Computed values

formula  space group  case  theory  remark  result
Co4CuGa5  P4/mmm, #123  -  DFT (PBEsol)  -  shear sound speed (polycrystalline) 2.722 km s⁻¹; Debye temperature (elastic) 399.5 K
BaCa3La2N4  Pm, #6  -  PET-OMat-S (machine-learned potential)  doubtful: it includes the strain energy of another functional's geometry  excess enthalpy over a mechanical mixture of R-3m Ca2LaN2 and R-3m Ba2LaN2 3.666 meV/atom
As3Cd2KZn2  R-3m, #166  Se replacing As (4-fold site), on 1 of 12 sublattice sites  r²SCAN+D3(BJ)-ATM  -  theoretical widest gap in the density of states around E_F 0.389 eV; theoretical energy gap between occupied and unoccupied states 0.000 eV
Al4MoNi2Ti  Pmm2, #25  W replacing Mo, on 1 of 4 sublattice sites  hybrid DFT (HSE06)  -  DOS within ~0.4 eV of E_F 0.416 states/eV per atom
C2InSZr4  P-6m2, #187  -  hybrid DFT (HSE06)  doubtful: it includes the strain energy of another functional's geometry  formation enthalpy -1.21 eV/atom
CaCdMg2Te4  I4/mmm, #139  -  rMS-RPBEl  -  average electron effective mass 0.22 m₀
HgIn2S4  I41/amd  neutral S interstitial, 28-atom cell  PBEsol+D3(BJ)  doubtful  total spin moment per cell 0.110 μ_B; largest single-site spin moment (m_max) 0.031 μ_B
Mo2S5Te3W2  P3m1, #156  neutral S antisite on the Te site (site 2 of 3), 48-atom supercell  hybrid DFT (HSE06)  -  theoretical widest gap in the density of states around E_F 0.328 eV; theoretical energy gap between occupied and unoccupied states 0.328 eV